DFT results

At the r2SCAN+rVV10 and r2SCAN level, Al2S3 (space group Cmc21) (remark: signs depend on the cell's orientation) shows a piezoelectric strain coefficient (d15) of -6.2 pC/N, a piezoelectric strain coefficient (d24) of -9.3 pC/N, a piezoelectric strain coefficient (d31) of -2.0 pC/N, a piezoelectric strain coefficient (d32) of -0.4 pC/N and a piezoelectric strain coefficient (d33) of 1.6 pC/N. According to r2SCAN+rVV10 and r2SCAN, monoclinic Cu2 Ga1 In1 Se2 Te2 (space group C2) (remark: signs depend on the cell's orientation) has a piezoelectric strain coefficient (d14) of -0.9 pC/N, a piezoelectric strain coefficient (d16) of 0.3 pC/N, a piezoelectric strain coefficient (d21) of -0.1 pC/N, a piezoelectric strain coefficient (d22) of 0.6 pC/N, a piezoelectric strain coefficient (d23) of -0.6 pC/N and a piezoelectric strain coefficient (d25) of -0.6 pC/N. At the r2SCAN+rVV10 and r2SCAN level, CuZn2AlTe4 (space group I-42m) (remark: signs depend on the cell's orientation) shows a piezoelectric strain coefficient (d14) of -0.9 pC/N and a piezoelectric strain coefficient (d36) of -1.0 pC/N. At the r2SCAN+rVV10 and r2SCAN level, triclinic Al2 Se2 Te2 Zn1 (space group P1) (remark: signs depend on the cell's orientation) shows a piezoelectric strain coefficient (d21) of 0.0 pC/N, a piezoelectric strain coefficient (d22) of -0.2 pC/N, a piezoelectric strain coefficient (d23) of -0.2 pC/N, a piezoelectric strain coefficient (d24) of 0.4 pC/N, a piezoelectric strain coefficient (d25) of 2.1 pC/N and a piezoelectric strain coefficient (d26) of -0.1 pC/N. According to r2SCAN, Cu2InAlSe2S2 (space group C2) (remark: signs depend on the cell's orientation) has a piezoelectric strain coefficient (d14) of 0.1 pC/N, a piezoelectric strain coefficient (d16) of -3.3 pC/N, a piezoelectric strain coefficient (d21) of -2.4 pC/N, a piezoelectric strain coefficient (d22) of 0.1 pC/N, a piezoelectric strain coefficient (d23) of 2.3 pC/N and a piezoelectric strain coefficient (d25) of 0.5 pC/N. At the r2SCAN level, Ag2CdSiSe2S2 (space group Fmm2) (remark: signs depend on the cell's orientation) shows a piezoelectric strain coefficient (d15) of -12.8 pC/N, a piezoelectric strain coefficient (d24) of 16.2 pC/N, a piezoelectric strain coefficient (d31) of -4.9 pC/N, a piezoelectric strain coefficient (d32) of 4.8 pC/N and a piezoelectric strain coefficient (d33) of 0.2 pC/N. At the r2SCAN level, monoclinic Cd1 Cu2 Ge1 S3 Se1 (space group Cm) (remark: signs depend on the cell's orientation) shows a piezoelectric strain coefficient (d11) of 0.4 pC/N, a piezoelectric strain coefficient (d12) of -0.1 pC/N, a piezoelectric strain coefficient (d13) of -0.3 pC/N, a piezoelectric strain coefficient (d15) of 6.5 pC/N, a piezoelectric strain coefficient (d24) of -5.1 pC/N and a piezoelectric strain coefficient (d26) of -1.0 pC/N. At the r2SCAN and HSE06 level, orthorhombic Ca1 Mn1 O1 Se1 (space group Cmc2₁) (remark: signs depend on the cell's orientation) shows a piezoelectric strain coefficient (d15) of -10.6 pC/N, a piezoelectric strain coefficient (d24) of -14.5 pC/N, a piezoelectric strain coefficient (d31) of -0.4 pC/N, a piezoelectric strain coefficient (d32) of -3.5 pC/N and a piezoelectric strain coefficient (d33) of 2.4 pC/N. According to r2SCAN, cubic K3 O3 Sb1 (space group P2₁3) (remark: signs depend on the cell's orientation) has a piezoelectric strain coefficient (d14) of 5.7 pC/N. According to r2SCAN+rVV10 and r2SCAN, triclinic Ba2 S1 Se3 (space group P1) (remark: signs depend on the cell's orientation) has a piezoelectric strain coefficient (d11) of 0.1 pC/N, a piezoelectric strain coefficient (d12) of -0.5 pC/N, a piezoelectric strain coefficient (d13) of 0.2 pC/N, a piezoelectric strain coefficient (d14) of 3.2 pC/N, a piezoelectric strain coefficient (d15) of -4.0 pC/N and a piezoelectric strain coefficient (d16) of 2.1 pC/N. At the r2SCAN+rVV10 and r2SCAN level, lithium formate monohydrate (CH₃LiO₃) (remark: signs depend on the cell's orientation) shows a piezoelectric strain coefficient (d15) of -2.6 pC/N, a piezoelectric strain coefficient (d24) of 15.2 pC/N, a piezoelectric strain coefficient (d31) of 6.1 pC/N, a piezoelectric strain coefficient (d32) of 2.2 pC/N and a piezoelectric strain coefficient (d33) of -8.7 pC/N. At the r2SCAN level, monoclinic O7 Sc1 Si2 Y1 (space group C2) (remark: signs depend on the cell's orientation) shows a piezoelectric strain coefficient (d14) of -3.6 pC/N, a piezoelectric strain coefficient (d16) of -1.9 pC/N, a piezoelectric strain coefficient (d21) of -0.9 pC/N, a piezoelectric strain coefficient (d22) of 1.7 pC/N, a piezoelectric strain coefficient (d23) of 1.4 pC/N and a piezoelectric strain coefficient (d25) of -2.7 pC/N. According to r2SCAN, monoclinic As1 Cd2 Ge2 P3 (space group C2) (remark: signs depend on the cell's orientation) has a piezoelectric strain coefficient (d34) of 0.4 pC/N and a piezoelectric strain coefficient (d36) of 1.9 pC/N. At the r2SCAN level, tetragonal As1 O8 Sc2 V1 (space group I-4m2) (remark: signs depend on the cell's orientation) shows a piezoelectric strain coefficient (d15) of -2.4 pC/N and a piezoelectric strain coefficient (d31) of 1.6 pC/N. According to r2SCAN+U and HSE06, orthorhombic Cr2 Mg3 O8 (space group C222₁) (remark: signs depend on the cell's orientation) has a piezoelectric strain coefficient (d14) of 6.5 pC/N, a piezoelectric strain coefficient (d25) of -4.8 pC/N and a piezoelectric strain coefficient (d36) of -5.5 pC/N. According to r2SCAN, trigonal F6 Ga1 In1 Mg1 (space group P312) (remark: signs depend on the cell's orientation) has a piezoelectric strain coefficient (d14) of -0.5 pC/N and a piezoelectric strain coefficient (d22) of -2.8 pC/N.